| Compound | Space group | Case | Functional | Result |
|---|---|---|---|---|
| cobalt rhodite | Fd-3m | double counting: following, kelvin: 600 | PBEsol+DMFT at 600 K | magnetic-ion share of the DOS at whichever edge of that gap has the smaller share 8 % |
| Rb3SBr | R3c | - | DFT (r2SCAN) | theoretical density 2.65 g/cm3; E_compound − E_competing phases 73 meV per atom; cohesive energy of the solid 2.76 eV atom⁻¹ |